Calculated properties

| Compound | Symmetry | System | experiment | Method | Remark | Result |
|---|---|---|---|---|---|---|
| CdSe | F-43m | - | a = 6.05 Å (sphalerite, 298 K) | r2SCAN meta-GGA | - | lattice constant a 6.130 Å |
| free-standing GeO2 in the rutile structure (P42/mnm, (101) slab, thickness = 6 cation layers) | - | cell: 2×1, cell area: 46 Å², NH3 uptake: 2 per face per cell | - | one-shot HSE06 on r²SCAN+rVV10 orbitals and geometries | not checked against measurements | surface energy (mean of both faces, relative to the crystal and free NH3 at 0 K) 0.65 J/m2; energy relative to the bulk rutile (P42/mnm) phase and free NH3 at 0 K 157.3 meV per cation; energy change from the bare film (per NH3 taken up, negative if favorable) -1.372 eV |
| elementary step Ru(acac)3* → Ru(acac)2* + acac* on Ru(10-15) with 5.9 NH nm⁻² preadsorbed | - | 1.69 nm² cell, acac: acetylacetonate | - | rev-vdW-DF2 | the layer rearranges into a higher form than its reference, and a lower one may exist; the search may have missed a lower arrangement of the layer | Ru-O distance in the transition state (breaking bond) 2.77 Å; magnitude of the transition state's imaginary frequency (rigid slab) 64 cm-1; net Bader charge on the adsorbate in the transition state -1.62 e; zero-point correction to the forward barrier -0.03 eV |
| amorphous Ga2O3 | - | O atom (bonded to 4 Ga; 3.70 Å from the defect) at an O vacancy (charge +2; the missing O was bonded to 3 Ga; nearest metals Ga at 1.9 Å, Ga at 2.4 Å, Ga at 2.7 Å, Ga at 3.0 Å and Ga at 3.2 Å) | - | LAK on r²SCAN geometries | such values missed their lab check; a learned potential made the glass | quadrupole coupling C_Q of ¹⁷O -2.45 MHz |
| an extra K atom in amorphous Y2Si2O7 | - | charge +1, mean over cells | - | r²SCAN+rVV10 on r²SCAN geometries | not checked against measurements; a learned potential made the glass; a lower path may be missing | barrier to migrate 10 Å from its lowest site 3.56 eV |
| a shorted capacitor of polar (Pca21) Hf0.5Zr0.5O2 (001) on Ti-ended TiN(111) and under Ir(111) | - | 8 cation planes thick, ordered alloy, rock-salt TiN and fcc Ir strained to fit the film, abrupt single-domain model, polarization counted from cubic fluorite, polarized toward the top interface | - | PBEsol on r²SCAN+rVV10 geometries | the same calculation in HSE06 missed its lab check; the top electrode is strained by up to 6.9% | electron barrier (interface that the polarization points away from) 0.96 eV; electron barrier (interface that the polarization points toward) 2.60 eV; hole barrier (interface that the polarization points away from) 3.13 eV; hole barrier (interface that the polarization points toward) 1.49 eV |
| cyclo[CCCCHCH] adsorbed on Si/Ti-terminated Ti5Si3(0001) | - | - | - | r²SCAN+rVV10//rev-vdW-DF2 | the same calculation in rev-vdW-DF2 missed its lab check; run without spin, with rev-vdW-DF2's change with spin added; the program warned about an electronic state | formation energy (against CH4(g) and H2(g)) 5.00 eV |
| SiH2Br2 on (110)-oriented tetragonal MoSi2 with a mixed Mo/Si terminating layer | - | - | - | detailed balance with unit sticking on RPBE//rev-vdW-DF2 | the same calculation in rev-vdW-DF2 missed its lab check on binding energies; some starts fell apart, so it may be short-lived | log10 of the desorption rate constant in s⁻¹ (200 °C) 7.7 |
| clean Si0.5Ge0.5(001)-2×1 | - | band of the Si-B stretch of BH2 bonded to Si (one mode per cell) at the reacting site after the step BH3(g) → BH2* + H* (at the two atoms of one dimer (bare Si and bare Si)), slab model with a cell area of 2.5 nm² | - | rev-vdW-DF2 | the product may have lower forms | harmonic wavenumber 679 cm-1 |
| interstitial H near the interface of HfO2 on In-terminated InP(001) | - | 6.2 Å into the InP from interface 2, the lower cation-terminated (001) face of InP against HfO2, bonded to 1 P at charge +1, bonded to 1 In at charge -1 | - | HISS | one site in one model; shallow levels aren't counted; its depth differs with its charge | stable charge with the Fermi level at the VBM of InP 1 e; stable charge with the Fermi level at the CBM of InP -1 e |
| bare rutile SnO2(110) | - | ordered monolayer of the phosphonic acid C6H6F9O3P (R-PO(OH)2 → RPO3H* + H*, R = 1H,1H,2H,2H-perfluorohexyl, H* on a surface anion) | - | BEEF-vdW on rev-vdW-DF2 geometries | this kind of calculation missed its lab check; sensitive to the slab's thickness; at one density or more, a proton has passed between the heads, so the equation gives their average form; at one density or more, protons moved, so the layer isn't quite the equation's product | packing density with the lowest energy per molecule (out of 1.86, 2.33 and 3.11) 1.86 molecules/nm² |
| hydroxylated monoclinic HfO2 (001) with a bridging OH density of 7.6 nm⁻² | - | reaction O-H* + O-Ta(NMe2)4* → (O)2Ta(NMe2)3* + HNMe2 (later ligand exchange; following O-H* + Ta(NMe2)5 → O-Ta(NMe2)4* + HNMe2; the grafted Ta is bonded to two O and one OH of the surface), computational cell spanning 1.06 nm^2 | - | rev-vdW-DF2//r²SCAN+rVV10 | r2SCAN+rVV10 missed its lab check on barriers; a higher saddle may lie on the way; other bonds change too; the path ends above the lowest product, and the step's own rise may be far lower | overall barrier (largest rise from any state to a later one, desorption included) 0.62 eV |
| diamond cubic Si | - | defect pair of indium on a lattice site and chromium in an interstitial position (In_Si–Cr_i), charge 0, spin 5/2, about C3v symmetry, nucleus: Si with 4 Si at 2.35 to 2.42 Å and 1 Cr at 2.74 Å, 2.74 Å from the atom with the most spin, mean of 3 alike | - | r²SCAN on HSE06 geometries | - | net spin on the atom (in its Voronoi cell) 0.063 electrons |
| Y2O3(111) (bixbyite phase, hydroxylated, 3.1 μ-OH/nm²) + 1.0 adsorbed HCl/nm² | - | in-plane supercell area: 1.94 nm2 | - | r²SCAN+rVV10 | a rebuilt layer, which a real surface needn't reach | mean Bader charge before the modification (surface O bonded to 1 H of the added atoms) -1.46 e; mean Bader charge after the modification (surface O bonded to 1 H of the added atoms) -1.35 e; mean length of the intact back bonds to Y before the modification (surface O bonded to 1 H of the added atoms) 2.211 Å; mean length of the intact back bonds to Y after the modification (surface O bonded to 1 H of the added atoms) 2.445 Å |
| Gd-doped m-HfO2 (P21/c), 6.25 cat% Gd, with 1.56% compensating O vacancies | - | polar-phase (111) in-plane lattice, ε_∥ = 0%, this phase in its lowest-energy epitaxial orientation, single quasirandom Hf30Gd2O63 supercell | - | DFT-LDA | not checked against measurements; the monoclinic phase is strongly distorted | energy relative to the polar Pca21 film 50.7 meV per formula unit |
| adsorbed Ag monomer on ML 1T-ZrS2 | - | - | - | transition-state theory on HSE06//r²SCAN+rVV10 with r²SCAN+rVV10's prefactor | the same calculation in r2SCAN+rVV10 missed its lab check on barriers; the program warned about an electronic state; may depend on the cell and k-mesh; only a scale, as the barrier is under 3 kT | rate per path of hopping in the easiest direction (250 °C) 2.1e+11 s⁻¹; rate per path of hopping in the easiest direction (400 °C) 3.5e+11 s⁻¹ |
| AlAs(110), otherwise clean | - | reaction H* + H* → H2(g) (recombinative desorption) at two bonded surface atoms (Al-H and As-H), computational cell spanning 1.36 nm^2 | - | r²SCAN+rVV10 | this method missed its lab check on barriers; a higher saddle may lie on the way | activation barrier 1.15 eV; reverse barrier (from the adsorbed products) 1.03 eV |
| gaseous BH(OH) | - | name: hydrido(hydroxo)boron | - | binary-encounter-Bethe (BEB) theory on G0W0 levels//ωB97X-D3(BJ) | this method missed its lab check | peak total electron-impact ionization cross section 4.35 Å² |
| Ti(OiPr)4 adsorbed on bare wurtzite ZnO(10-10) | - | non-dissociative adsorption, θ = 0.54 nm⁻² | - | r²SCAN+rVV10 | - | shortest bond from adsorbate O to surface Zn 1.94 Å; shortest bond from adsorbate Ti to surface O 1.93 Å; largest change in Ti-O bond length on adsorption 0.231 Å; largest change in C-O bond length on adsorption 0.032 Å; largest change in C-H bond length on adsorption 0.011 Å |
| ZrO2 in the polar orthorhombic Pca2_1 structure with Y replacing 3.12% and Gd replacing 3.12% of the cations, charge-balanced by vacancies on 1.56% of the O sites | - | zero stress, one Zr30YGdO63 special quasirandom structure (SQS) | - | HSE06 hybrid DFT | not checked against measurements; 4f levels left out | theoretical band gap (counting any defect levels) 4.88 eV |
| germanium substituting for hafnium near the interface of amorphous HfO2 on amorphous SiO2 | - | z = 0.1 Å into a-HfO2 (z = 0 at interface 2), bonding neighbors: 7 O | - | HISS | one site in one model; a metastable level in HSE06; the glass itself may hold the carrier; not converged with the cell's size; the same calculation in HSE06 missed its lab check | transition level above valence band of amorphous HfO2 (+1/0) 0.39 eV |
| monoclinic ZrO2 | P21/c | defect pair of lanthanum at the zirconium position and niobium at the zirconium position (La_Zr–Nb_Zr), minimum-energy configuration at every charge state | - | HSE06 hybrid DFT | the pair may not be bound; the supercell may bias an open shell's anisotropy; not checked against measurements | lowest principal value of the elastic dipole (positive if it expands the crystal) (charge -2, Fermi level at the valence band top) 12.2 eV; middle principal value of the elastic dipole (positive if it expands the crystal) (charge -2, Fermi level at the valence band top) 18.7 eV; highest principal value of the elastic dipole (positive if it expands the crystal) (charge -2, Fermi level at the valence band top) 26.4 eV |
| Ir | Fm-3m | solute element Ru at the (111)-oriented free surface, Ru_ad bound to the close-packed B-step with a triangular microfacet, one adatom per 8.1 Å step length, non-reconstructed (332) vicinal slab, 12.5 Å terraces | - | DFT (PBEsol) | - | height above the unrelaxed step edge -0.12 Å; offset from the unrelaxed step edge towards the lower terrace 2.12 Å; shortest Ru-Ir distance 2.50 Å |
| bare AlN(10-10) facet | - | reaction N2H4 → NHNH2* + H* (dissociative adsorption), 0.93 nm² simulation cell | - | RPBE//r²SCAN+rVV10 | not checked against measurements | adsorption energy before reaction (negative if bound) -1.77 eV; reaction energy (from the separated reactants to the product) -2.41 eV; reaction energy (from the separated reactants to the product, at the best site found) -2.76 eV |